DFT results

wurtzite Al0.75Sc0.25N with Si on 4.17% of the cation sites and C on 4.17% of the anion sites, stress-free, one quasi-random Al34Sc12Si2C2N46 cell
functional: r²SCAN
remark: not checked against measurements
lattice parameter a: 3.225 Å
c: 5.001 Å